Simulation summary

Formula, Space group, Case, Theory, Remark, Result, experiment
LaPdCd, P31m, "neutral V_Cd defect, 27-atom cell", r2SCAN, -, density of states within about 0.4 eV of the Fermi level 0.701 states/eV per atom, -
MgHgS2, Pna21, "(010)-oriented surface, 8.1 Å film", r2SCAN, -, electron affinity 4.06 eV, -
YZrPSe, R3m, -, PET-OMat-S (machine-learned potential), -, formation energy -1.55 eV per atom, -
LaPt4Ni, P-31m, "Ir_Pt defect (6-fold site), 1 in 24", PBEsol, -, density of states within about 0.4 eV of the Fermi level 0.765 states/eV per atom, -
Ca2Mg6Y, P6/mmm, -, HSEsol, -, density of states within about 0.4 eV of the Fermi level 0.663 states/eV per atom, -
AuSb2S2, P-1, "Ni_Au defect, 1 in 6", r2SCAN+rVV10, -, density of states within about 0.4 eV of the Fermi level 0.200 states/eV per atom, -
Mo2Pd3, I4/mmm, "(001)-oriented surface, 9.9 Å film", LDA, -, work function 4.51 eV, -
Hf3Zr3CN5, Pmm2, "O_N defect (site 3 of 5), 1 in 10", HSE06, -, density of states within about 0.4 eV of the Fermi level 0.237 states/eV per atom, -
PtRh2S4, I41/amd, "Bi_S defect, 1 in 16", BEEF-vdW, -, density of states within about 0.4 eV of the Fermi level 0.517 states/eV per atom, -
LiScIrSb, F-43m, "(110)-oriented surface, 4.5 Å film", r2SCAN+D3(BJ)-ATM, -, work function 2.56 eV, -
Fe3AlGe, R-3m, "(10-11)-oriented surface, 8.4 Å film", HSE06, -, net magnetic moment 1.51 μB per atom, -
Y2CdGe2, P4/mbm, "Hg_Cd defect, 1 in 6", HSEsol, -, density of states within about 0.4 eV of the Fermi level 0.240 states/eV per atom, -
Ag2ZnTiSe4, C2, -, r2SCAN, -, volume 25.0 Å³ per atom, -
Ta3WMo2, P4/mmm, "(101) surface, 12.1 Å film", HSE06, -, theoretical band gap 0.00 eV, -
SrB2MnO6, R-3, "neutral Mn_i defect, 40-atom cell, from the pure elements", r2SCAN+rVV10, doubtful: it includes the strain energy of another functional's geometry, formation energy 1.02 eV, -
Ta4MoWO12, C2/m, -, PBEsol, -, theoretical band gap 0.00 eV, -
SrPd3P, Pm, -, HSE03, -, density of states within about 0.4 eV of the Fermi level 0.315 states/eV per atom, -
Sc4ZrPd5, P4/mmm, "(101)-oriented surface, 9.5 Å film", r2SCAN, -, work function 3.65 eV, -
Mg4Pt2PdAu, R-3m, "(10-10)-oriented surface, 6.5 Å film", r2SCAN, -, work function 3.96 eV, -
InB3P2As2, Amm2, -, HSE06, -, formation energy 0.13 eV per atom, -
Pt3B2, R-3c, -, PET-OMAD-S (machine-learned potential), -, formation energy -0.23 eV per atom, -
Ta4Au, -, "(001) film, about 11 Å thick ({110} on the underlying cubic axes), with Nb for the outermost Ta", PBEsol, -, work function 4.61 eV, -
TiCoCuSn, F-43m, "Bi_Sn defect, 1 in 8", vdW-DF-cx, "doubtful: the moment doesn't fit the electron count, so bands are partly filled on this k-mesh", net spin moment of the cell 0.823 μB; largest spin moment on one atom 0.166 μB, -
Y6In5Ga, Cmmm, -, HSEsol, -, density of states within about 0.4 eV of the Fermi level 0.446 states/eV per atom, -
ZrTi2Pt9, P-3m1, -, PBEsol, -, density of states within about 0.4 eV of the Fermi level 0.600 states/eV per atom; energy of mixing from TiPt3 and ZrPt3 in the Pm-3m structure 9.883 meV/atom, -
Mo3ReS6Te2, Pmm2, "neutral V_S defect (site 3 of 3), 24-atom cell, from the pure elements", GAM, doubtful: it includes the strain energy of another functional's geometry, formation energy 2.22 eV, -
ScHfZrAl3, Imm2, -, r2SCAN, -, formation energy -0.45 eV per atom, -
Pb5Se2Te3, I4/mmm, -, HSE12, -, theoretical band gap 1.02 eV, -
wurtzite ZnS, -, "Te_S defect, 25% Te", GW (G₀W₀@r2SCAN), -, theoretical widest gap near the Fermi level 1.427 eV; theoretical gap between filled and empty levels 1.427 eV, "undoped ZnS (2H, P63mc): band gap 3.91 eV (2 K, gap at Gamma)"
Ta4MoVC6, C2/m, "(110)-oriented surface, 8.8 Å film", r2SCAN, -, mean distance to the nearest neighbour 2.036 Å; distance between the film's outermost nuclei 7.973 Å; shortest distance between two atoms 1.905 Å, -
Al4Sb3P, P-43m, -, r2SCAN, -, density 3.880 g/cm³; mean distance to the nearest neighbour 2.524 Å; lattice constant a 5.998 Å; mean distance from P to its 4 nearest neighbours 2.447 Å; mean distance from Sb to its 4 nearest neighbours 2.651 Å, -
NbWS3Se, Pm, "neutral V_Nb defect, 36-atom cell, from the pure elements", PET-OMAD-S (machine-learned potential), doubtful: it includes the strain energy of another functional's geometry, formation energy 7.01 eV, -